DFT results

nitrogen substituting for oxygen together with added fluorine near the amorphous SiO2/amorphous InGaZnO4 interface, 3.0 Å deep in a-InGaZnO4, measured from interface 1 by r²SCAN (remark: one site in one model; one charge is only metastable; the glass itself may hold the carrier; includes a wider rearrangement of the stack; its depth differs with its charge; the same calculation in HSE06 missed its lab check) => +1/0 CTL referenced to the VBM of amorphous InGaZnO4 1.66 eV, 0/-1 CTL referenced to the VBM of amorphous InGaZnO4 1.60 eV